Computed values

Compound & Symmetry & Theory & Onset of direct absorption at 1 per μm [eV] & Calculated onset above band gap [eV] & Onset of direct absorption at 10 per μm [eV] & Direct absorption at 589 nm [per μm] & Efficiency of an ideal solar cell 0.5 μm thick by direct absorption [%] \\
\hline
RbHg3Br7 & C2/m & r2SCAN+rVV10 shifted to the HSE06 gap & 3.02 & 0.28 & 3.73 & 0.00 & 4.3 \\
Mg2Nb2O7 & C2/m & r2SCAN shifted to the HSE06 gap & 5.25 & 0.27 & 5.55 & 0.00 & 0.0 \\
C5H2N4 & Pca21 & r2SCAN+rVV10 shifted to the HSE06 gap & 3.41 & 0.00 & 3.50 & 0.00 & 1.6 \\
CsLi2LaI6 & #148 & r2SCAN+rVV10 shifted to the HSE06 gap & 4.69 & 0.35 & 4.80 & 0.00 & 0.0 \\
LiTlCe2Br8 & #10 & r2SCAN+U shifted to the HSE06 gap & 4.93 & 1.11 & 5.84 & 0.00 & 0.0 \\
EuAtBr & Pnma & r2SCAN+rVV10 shifted to the HSE06 gap & 3.34 & 0.22 & 4.13 & 0.00 & 2.1 \\
RbKWS4 & #11 & r2SCAN+rVV10 shifted to the HSE06 gap & 2.88 & 0.06 & 3.15 & 0.00 & 5.9 \\
BiGaHfO5 & #15 & r2SCAN shifted to the HSE06 gap & 3.72 & 0.63 & 4.12 & 0.00 & 1.0 \\
Pa2PoO7 & #166 & r2SCAN shifted to the HSE06 gap & 4.63 & 0.11 & 4.65 & 0.00 & 0.0 \\
Li2Sb(CO3)(PO4) & P21/m & r2SCAN shifted to the HSE06 gap & 5.51 & 0.00 & 5.55 & 0.00 & 0.0 \\
Na4Be3O5 & C2/c & r2SCAN shifted to the HSE06 gap & 5.26 & 0.26 & 6.18 & 0.00 & 0.0 \\
LiPaS3 & #12 & r2SCAN+rVV10 shifted to the HSE06 gap & 3.04 & 0.18 & 3.20 & 0.00 & 4.1 \\